Computed values

- PbSnS2 [Amm2], -1% biaxial strain in the (001) plane: DFT-r2SCAN conduction-band effective mass 0.21 m_0
- Cd3S2Te2Zn [R3m, no. 160]: Stillinger-Weber (force field) compression modulus 54 GPa
- SrPt2O6 [P-31m]: PET-OMat-S (machine-learned potential) average volume per atom 14.6 Å³ per atom
- RaMnTeO6 [P312]: PBEsol+SOC highest spin moment of any atom 2.673 Bohr magnetons, maximum absolute site-resolved orbital moment m_orb 0.025 Bohr magnetons
- hafnium zirconium platinum sulfide (HfZrPtS6) [P3m1, no. 156]: DFT (LDA) computed band gap 0.42 eV
- Ca3Ge2O14Sc3Ta [P321, no. 150]: DFT-PBEsol computed minimum direct energy gap 4.133 eV
- intermetallic Co7Al [Fm-3m, no. 225], +0.8% biaxial strain in the (001) plane: DFT-PBEsol density of states N(E) averaged over approximately E_F ± 0.2 eV 1.340 states/eV per atom, near-E_F spin polarization -64.09 %, highest spin moment of any atom 1.525 Bohr magnetons, energy relative to the unstrained structure 0.822 meV atom⁻¹, mean in-plane normal stress in the tension-positive convention 1.597 GPa
- intermetallic V4W3 [I4/mmm, no. 139], +1.2% shear strain between [110] and [001]: DFT-PBEsol computed band gap 0.00 eV
- barium tin sulfide (BaSn3S4) [Cmmm, no. 65], on the lattice of BaPb3S4: DFT-PBEsol (remark: doubtful: the gap is so narrow that the bands may be crossed or inverted) computed band gap 0.04 eV
- As4Se7Sn [P-3m1, no. 164], +2.4% uniaxial strain along [11-20], other dimensions held: r2SCAN+rVV10 mean nearest-neighbor separation 2.696 Å, d_min(As–first shell) 2.598 Å, distance from As to its farthest first-shell neighbor 2.868 Å
- intermetallic TiFePt2 [I4/mmm, no. 139]: PET-OMat-S (machine-learned potential) second-order elastic constant C44 113.2 GPa, VRH Poisson's ratio 0.248, longitudinal wave velocity of the polycrystalline aggregate 4.532 km s⁻¹, shear sound speed (polycrystalline) 2.624 km s⁻¹, θ_D from elastic constants 355.7 K
- Lu3AlTe6 [R-3]: MACE-MPA-0 (machine-learned potential) second-order elastic constant C44 18.73 GPa, VRH Poisson's ratio 0.257, longitudinal wave velocity of the polycrystalline aggregate 2.963 km s⁻¹, shear sound speed (polycrystalline) 1.694 km s⁻¹, θ_D from elastic constants 176.7 K
- Br7ClMo2 [Cm, no. 8]: r2SCAN+rVV10 net magnetization 0.20 μB/atom
- cerium hafnium oxide (Ce2HfO6) [P-3m1, no. 164], -2% uniaxial strain along [0001]: SevenNet-0+D3(BJ) (machine-learned potential) energy relative to the unstrained structure 2.710 meV atom⁻¹, uniaxial tensile stress (negative in compression) -3.490 GPa
- intermetallic BaSrGa2 [C2, no. 5]: PET-MAD-S 1.6 (machine-learned potential) average volume per atom 36.5 Å³ per atom
- C24H16F4I2N2 [P-1, no. 2], +1.2% uniaxial strain along [010]: rVV10 energy relative to the unstrained structure 0.057 meV atom⁻¹, uniaxial tensile stress (negative in compression) 0.069 GPa
- AsF6Ir [R-3, no. 148]: DFT-PBEsol hole conductivity effective mass (directional harmonic mean) 2.820 m_0, isotropic shear modulus μ (Hill approximation) 22.03 GPa, Hill-averaged Young's modulus 53.26 GPa, second-order elastic constant C11 52.07 GPa, second-order elastic constant C12 2.92 GPa
- HfPt2Se5Te [P3m1, no. 156], -0.75% biaxial strain in the (0001) plane: rVV10 computed band gap 0.00 eV
- BF5Pb [Pmn2_1, no. 31]: DFT-r2SCAN formation energy -2.89 eV/atom
- MnCo3Ga2 [P-3m1], at 3 GPa: DFT-r2SCAN net magnetization 0.81 μB/atom
- intermetallic CoPt6Ni [P4/mmm, no. 123]: PET-OMat-S (machine-learned potential) lowest optical phonon frequency at Γ (imaginary shown as negative) 72.72 cm-1
- Y2CoIr2Pd [C2/m]: MACE-MPA-0 (machine-learned potential) (remark: not the ground state) average volume per atom 17.9 Å³ per atom
- MoRuIrO6 [P3m1], -1.2% biaxial strain in the (0001) plane: MS1 net magnetization 0.21 μB/atom
- Pb3Ge2O7 [R-3c]: SevenNet-0 (machine-learned potential) isotropic shear modulus μ (Hill approximation) 8.59 GPa, Hill-averaged Young's modulus 22.51 GPa, second-order elastic constant C11 20.44 GPa, second-order elastic constant C12 9.37 GPa, second-order elastic constant C13 22.02 GPa, second-order elastic constant C33 82.31 GPa